AlInZn (No. 11) | r²SCAN | resistivity–mean free path product along the worst axis: 14.9 ×10⁻¹⁶ Ω m²
Y₆C₂ON₂ (No. 12) | r²SCAN | resistivity–mean free path product along the worst axis: 64.3 ×10⁻¹⁶ Ω m²
In₂HfMg (No. 123) | r²SCAN | resistivity–mean free path product along the worst axis: 16.2 ×10⁻¹⁶ Ω m²
Ni₃Fe (No. 166) | r²SCAN | resistivity–mean free path product along the worst axis: 11.5 ×10⁻¹⁶ Ω m² | transport spin polarisation: 44 %
Sn3AsSe2 (I4/mmm) | r²SCAN+rVV10 | resistivity–mean free path product along the worst axis: 62.4 ×10⁻¹⁶ Ω m²
Pt₂As (No. 194) | r²SCAN | resistivity–mean free path product along the worst axis: 16.0 ×10⁻¹⁶ Ω m²
TiCu2Zn2 (Immm) | r²SCAN | resistivity–mean free path product along the worst axis: 26.1 ×10⁻¹⁶ Ω m²
RuV₂B₂ (No. 127) | r²SCAN | resistivity–mean free path product along the worst axis: 10.7 ×10⁻¹⁶ Ω m² | transport spin polarisation: -23 %
V2CrNi6 (C2/m) | r²SCAN | resistivity–mean free path product along the worst axis: 22.5 ×10⁻¹⁶ Ω m²
ZrTmSb (No. 139) | r²SCAN | resistivity–mean free path product along the worst axis: 23.4 ×10⁻¹⁶ Ω m² | transport spin polarisation: 10 %
Nb₃Ta₂Hf (No. 123) | r²SCAN | resistivity–mean free path product along the worst axis: 9.76 ×10⁻¹⁶ Ω m²
CrTa₃ (No. 123) | r²SCAN | resistivity–mean free path product along the worst axis: 12.3 ×10⁻¹⁶ Ω m²
Pt₅Pd₅Zr₂ (No. 12) | r²SCAN | resistivity–mean free path product along the worst axis: 19.4 ×10⁻¹⁶ Ω m²
SrCa2AgN (P4/mmm) | r²SCAN+rVV10 | resistivity–mean free path product along the worst axis: 21.5 ×10⁻¹⁶ Ω m²
InAuAg (No. 129) | r²SCAN | resistivity–mean free path product along the worst axis: 13.4 ×10⁻¹⁶ Ω m²
Re₃Tb₂Si₅ (No. 128) | r²SCAN | resistivity–mean free path product along the worst axis: 79.0 ×10⁻¹⁶ Ω m²
CuPtTi₂ (No. 123) | r²SCAN | resistivity–mean free path product along the worst axis: 8.90 ×10⁻¹⁶ Ω m²
InPt₃O₆ (No. 65) | r²SCAN | resistivity–mean free path product along the worst axis: 101 ×10⁻¹⁶ Ω m²
Mg15Ag (P-6m2) | r²SCAN | resistivity–mean free path product along the worst axis: 14.5 ×10⁻¹⁶ Ω m²
Lu3Tl5 (Cmcm) | r²SCAN | resistivity–mean free path product along the worst axis: 21.9 ×10⁻¹⁶ Ω m²
Zn₅AuPd₂ (No. 139) | r²SCAN | resistivity–mean free path product along the worst axis: 12.9 ×10⁻¹⁶ Ω m²
NbW2B4 (Immm) | r²SCAN | resistivity–mean free path product along the worst axis: 10.5 ×10⁻¹⁶ Ω m²
LaIrGe3 (I4mm) | r²SCAN | resistivity–mean free path product along the worst axis: 25.4 ×10⁻¹⁶ Ω m²
AuZr₂Sc (No. 99) | r²SCAN | resistivity–mean free path product along the worst axis: 22.1 ×10⁻¹⁶ Ω m² | transport spin polarisation: -16 %
Al₉Pt₂Sr (No. 141) | r²SCAN | resistivity–mean free path product along the worst axis: 43.9 ×10⁻¹⁶ Ω m²
Al₂RhMn (No. 123) | r²SCAN | resistivity–mean free path product along the worst axis: 16.7 ×10⁻¹⁶ Ω m² | transport spin polarisation: 32 %
GaAu₄Hf (No. 65) | r²SCAN | resistivity–mean free path product along the worst axis: 37.8 ×10⁻¹⁶ Ω m²
In₅Ag₂Sr (No. 71) | r²SCAN | resistivity–mean free path product along the worst axis: 22.5 ×10⁻¹⁶ Ω m²
Pt₄Pd₅Sc₄ (No. 87) | r²SCAN | resistivity–mean free path product along the worst axis: 21.4 ×10⁻¹⁶ Ω m²
La₆As₂PSe₃ (No. 12) | r²SCAN+rVV10 | resistivity–mean free path product along the worst axis: 24.0 ×10⁻¹⁶ Ω m²
La3Pt4Ge4 (Immm) | r²SCAN | resistivity–mean free path product along the worst axis: 25.9 ×10⁻¹⁶ Ω m²
TlSrC₂O₆ (No. 15) | r²SCAN | resistivity–mean free path product along the worst axis: 171 ×10⁻¹⁶ Ω m²